DFT results

| compound | symmetry | case | method | remark | isotropic ¹⁷⁷Hf hyperfine coupling a [MHz] | axial ¹⁷⁷Hf hyperfine coupling b (A∥ = a + 2b) [MHz] |
|---|---|---|---|---|---|---|
| monoclinic HfO2 | P21/c | Zr on Hf's site next to interstitial N, charge +2, spin 1/2, about C1 symmetry, nucleus: Hf with 7 O at 2.02 to 2.24 Å and 1 N at 2.59 Å, 2.59 Å from the atom with the most spin | r²SCAN on HSE06 geometries | the isotropic part lacks core polarization | 12.0 | 0.83 |